At the r²SCAN with HSE06 band edges level, Ti substituting for Nb (Ti_Nb) in langasite-type NbAl3Ca3Si2O14 (in the growth that favours it most) (remark: further charges may be stable) shows an E_form at the VBM (q = 0) of 1.39 eV and an E_form at the VBM (q = -1) of 3.07 eV.
According to r²SCAN with HSE06 band edges, vanadium substituting for Mg in collinsite (Ca2Mg(PO4)2·2H2O) (in the growth that favours it most) has a midgap formation energy of 1.24 eV.